## amorphous mixed oxide of indium, gallium and zinc in the atomic proportions 1:3:6, Zn atom (bonded to 4 O; 3.54 Å from the defect) at an O vacancy (charge 0; the missing O was bonded to 4 Zn; nearest metals Zn at 1.6 Å, Zn at 1.8 Å, Zn at 1.9 Å, Zn at 2.6 Å and Ga at 3.5 Å)
r2SCAN results
remark: such values missed their lab check; a learned potential made the glass
⁶⁷Zn quadrupole coupling C_Q (eQV_zz/h): 19.0 MHz
EFG asymmetry parameter η: 0.41

## amorphous Ga-Zn-O with Ga:Zn = 1:2, Zn atom (bonded to 4 O; 3.26 Å from the defect) at an O vacancy (charge 0; the missing O was bonded to 4 Zn; nearest metals Zn at 1.7 Å, Zn at 1.8 Å, Zn at 2.0 Å, Zn at 3.1 Å and Zn at 3.3 Å)
LAK on r²SCAN geometries results
remark: such values missed their lab check; a learned potential made the glass
⁶⁷Zn quadrupole coupling C_Q (eQV_zz/h): -10.4 MHz

## amorphous In-Zn-O with In:Zn = 5:1, Zn atom (bonded to 3 O; to 4 O without the defect; 2.40 Å from the defect) at interstitial H (charge -1; as a hydroxyl; nearest metals Zn at 2.4 Å, In at 2.6 Å, In at 2.6 Å, In at 2.7 Å and In at 2.9 Å)
LAK on r²SCAN geometries results
remark: such values missed their lab check; a learned potential made the glass; metals trap two of the electrons, and in HSE06 such forms are almost never as stable as charge +1; includes a lasting rearrangement of the glass
⁶⁷Zn quadrupole coupling C_Q (eQV_zz/h): -7.9 MHz

## amorphous In-Ga-Zn oxide (In:Ga:Zn = 5:1:6), Zn atom (bonded to 4 O at 1.88 to 2.03 Å), defect-free, quenched sample 7
r²SCAN with semicore states results
remark: such values missed their lab check; a learned potential made the glass; the sign means little, as η is near 1
⁶⁷Zn quadrupole coupling C_Q (eQV_zz/h): 13.4 MHz

## amorphous Ga-Zn oxide (Ga:Zn = 2:1), Zn atom (with a share of the trapped electrons; neighbours O at 1.99, 2.03 and 2.10 Å; nearest metal Ga at 2.46 Å; 1.85 Å from the defect) at an O vacancy with one H 2.2 Å away (charge -1; as H on metal; the missing O was bonded to 2 Ga and 1 Zn; the metals nearest to the vacant site are Ga at 1.2 Å, Zn at 1.9 Å, Ga at 2.4 Å, Ga at 2.7 Å and Zn at 3.1 Å)
r2SCAN results
remark: such values missed their lab check; a learned potential made the glass; metals trap two of the electrons
⁶⁷Zn quadrupole coupling C_Q (eQV_zz/h): 19.7 MHz
EFG asymmetry parameter η: 0.20

## amorphous In-Zn oxide (In:Zn = 1:3), Zn atom (bonded to 4 O; 3.52 Å from the defect) (the lower in coupling of 2 such) at interstitial H (charge -1; as a hydroxyl; nearest metals Zn at 2.2 Å, Zn at 2.4 Å, Zn at 2.5 Å, Zn at 2.5 Å and Zn at 2.6 Å)
HSE06 on r²SCAN geometries results
remark: such values missed their lab check; a learned potential made the glass; it may ionize in a larger cell; metals trap two of the electrons, and in HSE06 such forms are almost never as stable as charge +1
⁶⁷Zn quadrupole coupling C_Q (eQV_zz/h): -27.1 MHz

## amorphous Ga-Zn-O with Ga:Zn = 1:5, Zn atom (bonded to 4 O; 3.85 Å from the defect) at an O vacancy holding one H (charge +1; as H on metal; the missing O was bonded to 1 Ga and 2 Zn; nearest metals Ga at 1.7 Å, Zn at 1.9 Å, Zn at 2.1 Å, Ga at 3.2 Å and Zn at 3.2 Å)
r2SCAN results
remark: such values missed their lab check; a learned potential made the glass
⁶⁷Zn quadrupole coupling C_Q (eQV_zz/h): 25.5 MHz
EFG asymmetry parameter η: 0.55

## amorphous In-Ga-Zn oxide (In:Ga:Zn = 3:1:2), Zn atom (bonded to 4 O; 2.29 Å from the defect) at interstitial H (charge -1; as H on metal; nearest metals In at 1.9 Å, In at 2.0 Å, Zn at 2.3 Å, Zn at 2.8 Å and In at 3.2 Å)
LAK on r²SCAN geometries results
remark: such values missed their lab check; a learned potential made the glass; usually not the lowest form at this charge
⁶⁷Zn quadrupole coupling C_Q (eQV_zz/h): 17.6 MHz

## amorphous Ga-Zn-O with Ga:Zn = 1:1, Zn atom (bonded to 4 O; 2.92 Å from the defect) at an O vacancy with one H 4.0 Å away (charge -1; as H on metal; the missing O was bonded to 2 Ga and 2 Zn; the metals nearest to the vacant site are Ga at 1.3 Å, Zn at 1.8 Å, Zn at 2.1 Å, Zn at 3.2 Å and Zn at 3.4 Å)
HSE06 on r²SCAN geometries results
remark: such values missed their lab check; a learned potential made the glass; metals trap two of the electrons
⁶⁷Zn quadrupole coupling C_Q (eQV_zz/h): -30.7 MHz

## amorphous In-Zn-O with In:Zn = 2:1, Zn atom (bonded to 4 O; 2.41 Å from the defect) at interstitial H (charge +1; as a hydroxyl; nearest metals Zn at 2.4 Å, In at 2.5 Å, In at 2.6 Å, In at 2.7 Å and Zn at 2.8 Å)
r2SCAN results
remark: such values missed their lab check; a learned potential made the glass
⁶⁷Zn quadrupole coupling C_Q (eQV_zz/h): 21.0 MHz
EFG asymmetry parameter η: 0.39

## amorphous In-Zn-O with In:Zn = 1:2, Zn atom (bonded to 4 O; to 5 O without the defect; 3.29 Å from the defect) at an O vacancy holding two H (charge 0; as two H on metals; the missing O was bonded to 1 In and 3 Zn; nearest metals Zn at 1.9 Å, Zn at 2.0 Å, In at 2.1 Å, Zn at 2.7 Å and Zn at 2.9 Å)
HSE06 on r²SCAN geometries results
remark: such values missed their lab check; a learned potential made the glass
⁶⁷Zn quadrupole coupling C_Q (eQV_zz/h): 20.1 MHz

## amorphous Ga-Zn oxide (Ga:Zn = 5:1), Zn atom (bonded to 4 O at 1.92 to 2.20 Å), defect-free, quenched sample 4
r²SCAN with semicore states results
remark: such values missed their lab check; a learned potential made the glass
⁶⁷Zn quadrupole coupling C_Q (eQV_zz/h): 46.8 MHz

## amorphous mixed oxide of indium, gallium and zinc in the atomic proportions 1:3:2, Zn atom (bonded to 4 O; 2.67 Å from the defect) at an O vacancy with one H 2.1 Å away (charge -1; as H on metal; the missing O was bonded to 1 In, 1 Ga and 1 Zn; the metals nearest to the vacant site are Zn at 1.5 Å, Ga at 1.6 Å, In at 2.4 Å, Ga at 3.1 Å and Zn at 3.3 Å)
r2SCAN results
remark: such values missed their lab check; a learned potential made the glass; the structure isn't a minimum in HSE06; metals trap two of the electrons, and in HSE06 such forms are almost never as stable as charge +1
⁶⁷Zn quadrupole coupling C_Q (eQV_zz/h): -12.0 MHz
EFG asymmetry parameter η: 0.60

## amorphous mixed oxide of indium, gallium and zinc in the atomic proportions 2:1:3, Zn atom (bonded to 5 O; 3.50 Å from the defect) at an O vacancy (charge +2; the missing O was bonded to 1 In, 1 Ga and 2 Zn; nearest metals Zn at 2.2 Å, Ga at 2.3 Å, Zn at 2.4 Å, In at 2.6 Å and Zn at 3.4 Å)
r2SCAN results
remark: such values missed their lab check; a learned potential made the glass
⁶⁷Zn quadrupole coupling C_Q (eQV_zz/h): 15.5 MHz
EFG asymmetry parameter η: 0.28

## amorphous mixed oxide of indium, gallium and zinc in the atomic proportions 3:2:1, Zn atom (bonded to 4 O; 2.44 Å from the defect) at interstitial H (charge +1; as a hydroxyl; nearest metals Ga at 2.4 Å, Zn at 2.4 Å, Zn at 2.6 Å, In at 2.6 Å and In at 2.7 Å)
r2SCAN results
remark: such values missed their lab check; a learned potential made the glass; the sign means little, as η is near 1
⁶⁷Zn quadrupole coupling C_Q (eQV_zz/h): -25.5 MHz
EFG asymmetry parameter η: 0.94

## amorphous In-Zn oxide (In:Zn = 1:1), Zn atom (bonded to 4 O; 3.05 Å from the defect) at an O vacancy (charge +2; the missing O was bonded to 1 In and 3 Zn; nearest metals In at 1.9 Å, Zn at 2.2 Å, Zn at 2.6 Å, Zn at 3.0 Å and Zn at 3.3 Å)
LAK on r²SCAN geometries results
remark: such values missed their lab check; a learned potential made the glass; includes a lasting rearrangement of the glass
⁶⁷Zn quadrupole coupling C_Q (eQV_zz/h): 51.5 MHz

## amorphous InGaZnO4 (a-InGaZnO4), Zn atom (bonded to 4 O; 3.77 Å from the defect) at an O vacancy with one H 2.7 Å away (charge -1; as H on metal; the missing O was bonded to 1 In and 2 Zn; the metals nearest to the vacant site are Zn at 1.2 Å, Zn at 1.8 Å, In at 2.3 Å, Ga at 2.9 Å and Ga at 2.9 Å)
HSE06 on r²SCAN geometries results
remark: such values missed their lab check; a learned potential made the glass; metals trap two of the electrons, and in HSE06 such forms are almost never as stable as charge +1; the sign means little, as η is near 1
⁶⁷Zn quadrupole coupling C_Q (eQV_zz/h): -25.7 MHz

## amorphous mixed oxide of indium, gallium and zinc in the atomic proportions 2:1:1, Zn atom (bonded to 4 O; 3.48 Å from the defect) at an O vacancy (charge +2; the missing O was bonded to 2 In, 1 Ga and 1 Zn; nearest metals In at 2.1 Å, Ga at 2.4 Å, In at 2.7 Å, Zn at 2.7 Å and In at 3.5 Å)
HSE06 on r²SCAN geometries results
remark: such values missed their lab check; a learned potential made the glass
⁶⁷Zn quadrupole coupling C_Q (eQV_zz/h): -19.7 MHz

## amorphous mixed oxide of indium, gallium and zinc in the atomic proportions 1:1:2, Zn atom (bonded to 4 O at 1.89 to 2.06 Å), defect-free quenched configuration #8
LAK on r²SCAN geometries results
remark: such values missed their lab check; a learned potential made the glass
⁶⁷Zn quadrupole coupling C_Q (eQV_zz/h): 27.0 MHz

## amorphous In-Zn-O with In:Zn = 1:5, Zn atom (bonded to 4 O at 1.96 to 2.04 Å) (the higher in coupling of 2 such), defect-free quenched configuration #6
LAK on r²SCAN geometries results
remark: such values missed their lab check; a learned potential made the glass
⁶⁷Zn quadrupole coupling C_Q (eQV_zz/h): 31.1 MHz

## amorphous mixed oxide of indium, gallium and zinc in the atomic proportions 1:1:4, Zn atom (bonded to 4 O; 2.71 Å from the defect) at an O vacancy with one H 4.2 Å away (charge -1; as H on metal; the missing O was bonded to 4 Zn; the metals nearest to the vacant site are Zn at 1.5 Å, Zn at 1.7 Å, In at 2.1 Å, Zn at 2.7 Å and Zn at 3.3 Å)
r2SCAN results
remark: such values missed their lab check; a learned potential made the glass; it may ionize in a larger cell; metals trap two of the electrons, and in HSE06 such forms are almost never as stable as charge +1
⁶⁷Zn quadrupole coupling C_Q (eQV_zz/h): 27.9 MHz
EFG asymmetry parameter η: 0.71